Computed values

Compound  System  Method  Remark  ΔE for moving the solute from an interstitial site in bulk TiSi2 to the segregation site (negative = downhill) [eV]
interstitial C at the coincidence interface of C54 TiSi2(001) with N-terminated TiN(111)  most stable interstitial site, one solute atom per 1.38 nm², matched at 7:19 surface cells, rotated by 4.2°, TiN strained by -3.1% and -3.6%, with a the shortest axis and c the longest  r2SCAN meta-GGA  not checked against measurements; an idealized interface, with no sites tried inside the TiN  -1.89